DFT results

| Compound | Case | Method | Remark | q(E_F = E_VBM), a-Al₂O₃ [e] |
|---|---|---|---|---|
| an O vacancy near the interface of amorphous Al2O3 on amorphous SiO2 | 0.5 Å into the amorphous Al2O3 from interface 2 | HSE06 | one site in one model; shallow levels aren't counted; includes a wider rearrangement of the stack; a lower structure may be missing | 2 |